DFT results

At the DFT (r2SCAN) level, an O atom (bonded to 2 In and 1 Ga; 2.57 Å from the defect) at an O vacancy holding one H (charge -1; as H on metal; the missing O was bonded to 1 In and 2 Ga; nearest metals Ga at 1.6 Å, In at 1.6 Å, Ga at 2.2 Å, In at 3.1 Å and Ga at 3.6 Å) in a-InGaZnO₄ (cooling rate 3 K/ps) (remark: such values missed their lab check; a learned potential made the glass; metals trap two of the electrons, and in HSE06 such forms are almost never as stable as charge +1) shows a quadrupole coupling C_Q of ¹⁷O of 5.60 MHz and a field-gradient asymmetry η of 0.16.